First-principles data

corundum (aluminium oxide), O–Ge complex (O_i–Ge_Al), charge 0, spin 1/2, about C1 symmetry, nucleus: O with 1 O at 1.85 Å and 3 Al at 1.85 to 2.01 Å, part of the defect and with the most spin / HSE06 (remark: this charge is never the stable one) / l = 1 component of the spin population in the atom's PAW sphere 0.457 electrons
polar orthorhombic hafnium dioxide in Pca2_1, orthorhombic, vacancy–Al complex (V_O–Al_Hf), charge +2, spin 1/2, on the O site with 4 Hf at a mean 2.18 Å, about C1 symmetry, nucleus: O with 1 Al at 1.96 Å and 2 Hf at 2.05 to 2.17 Å, 2.38 Å from the atom with the most spin / HSE06 (remark: the electron may be partly the host's own) / l = 1 component of the spin population in the atom's PAW sphere 0.160 electrons
wurtzite AlN in P63mc, Ge on Al's site next to Hf on Al's site, charge +1, spin 1/2, about C1 symmetry, nucleus: N with 3 Al at 1.89 to 1.92 Å and 1 Ge at 1.91 Å, 1.91 Å from the atom with the most spin / HSE06 (remark: this charge is never the stable one) / l = 1 component of the spin population in the atom's PAW sphere 0.058 electrons
HfZrO4 in Pc, Sr on Hf's site, polar orthorhombic phase, Hf and Zr in alternate (001) planes, charge -1, spin 1/2, about C1 symmetry, nucleus: O with 1 O at 2.08 Å, 2 Zr at 2.19 to 2.35 Å and 2 Hf at 2.20 to 2.25 Å, 2.08 Å from the atom with the most spin / HSE06 (remark: this charge is never the stable one) / l = 1 component of the spin population in the atom's PAW sphere 0.307 electrons
beta-gallia, N–Ca complex (N_O–Ca_Ga), charge +3, spin 1/2, on the O site with 3 Ga at a mean 1.91 Å and the Ga site with 6 O at a mean 2.00 Å, about C1 symmetry, nucleus: O with 1 N at 1.33 Å and 1 Ga at 2.02 Å, 1.33 Å from the atom with the most spin / HSE06 / l = 1 component of the spin population in the atom's PAW sphere 0.120 electrons